Within r²SCAN, CoPdIn₂ [P4/mmm] is found to have an interband ε_2 at 3 eV of 14 and an interband ε_2 at 5 eV of 9.3.
Within r²SCAN, La2Rh3ZnSb4 [P-4m2] is found to have an interband ε_2 at 3 eV of 12 and an interband ε_2 at 5 eV of 8.4.
Within r²SCAN, MnCoNiSi [F-43m] is found to have an interband ε_2 at 0.5 eV of 3.7, an interband ε_2 at 0.75 eV of 0.76, an interband ε_2 at 1 eV of 0.55, an interband ε_2 at 1.25 eV of 2.0, an interband ε_2 at 1.5 eV of 3.3 and an interband ε_2 at 2 eV of 12.
Within r²SCAN, Y₂AuSn₃ [Fmmm] is found to have an interband ε_2 at 3 eV of 14 and an interband ε_2 at 5 eV of 7.1.
Within r²SCAN, La₃Ni₂Sn₇ [Cmmm] is found to have an interband ε_2 at 0.5 eV of 65, an interband ε_2 at 0.75 eV of 48, an interband ε_2 at 1 eV of 45, an interband ε_2 at 1.25 eV of 35, an interband ε_2 at 1.5 eV of 28 and an interband ε_2 at 2 eV of 19.
Within r²SCAN, Ba₅In₅Si [P-6m2] is found to have an interband ε_2 at 3 eV of 12 and an interband ε_2 at 5 eV of 4.4.
YCuGa₂ [Cmcm] was studied in r²SCAN, where its interband ε_2 at 3 eV equals 15 and its interband ε_2 at 5 eV equals 8.5.
V-phase Mg₂Cu₆Al₅ was studied in r²SCAN, where its interband ε_2 at 3 eV equals 16 and its interband ε_2 at 5 eV equals 5.4.
Ca₂AgGa₅ [Cmcm] was studied in r²SCAN, where its interband ε_2 at 0.5 eV equals 47, its interband ε_2 at 0.75 eV equals 52, its interband ε_2 at 1 eV equals 44, its interband ε_2 at 1.25 eV equals 31, its interband ε_2 at 1.5 eV equals 32 and its interband ε_2 at 2 eV equals 25.
Within r²SCAN, MoRu [Cmmm] is found to have an interband ε_2 at 3 eV of 35 and an interband ε_2 at 5 eV of 14.
Sn3Sb2As [I4/mmm] was studied in r2SCAN+rVV10, where its interband ε_2 at 0.5 eV equals 93, its interband ε_2 at 0.75 eV equals 28, its interband ε_2 at 1 eV equals 41, its interband ε_2 at 1.25 eV equals 70, its interband ε_2 at 1.5 eV equals 54 and its interband ε_2 at 2 eV equals 28.
La₈Au₂In [C2/m] was studied in r²SCAN, where its interband ε_2 at 3 eV equals 8.3 and its interband ε_2 at 5 eV equals 5.8.
Within r²SCAN, Y₆P₃TeSe₂ [C2/m] is found to have an interband ε_2 at 0.5 eV of 11, an interband ε_2 at 0.75 eV of 3.5, an interband ε_2 at 1 eV of 1.7, an interband ε_2 at 1.25 eV of 2.3, an interband ε_2 at 1.5 eV of 6.8 and an interband ε_2 at 2 eV of 2.3.
Within r²SCAN, MgCuAu6 [P4/mmm] is found to have an interband ε_2 at 0.5 eV of 96, an interband ε_2 at 0.75 eV of 30, an interband ε_2 at 1 eV of 13, an interband ε_2 at 1.25 eV of 7.5, an interband ε_2 at 1.5 eV of 5.1 and an interband ε_2 at 2 eV of 3.3.
Rh₆IrGa [P4/mmm] was studied in r²SCAN, where its interband ε_2 at 3 eV equals 19 and its interband ε_2 at 5 eV equals 5.8.
Within r2SCAN+rVV10, Ba₂In₂Bi₂As [C2/m] is found to have an interband ε_2 at 0.5 eV of 36, an interband ε_2 at 0.75 eV of 18, an interband ε_2 at 1 eV of 12, an interband ε_2 at 1.25 eV of 11, an interband ε_2 at 1.5 eV of 12 and an interband ε_2 at 2 eV of 9.8.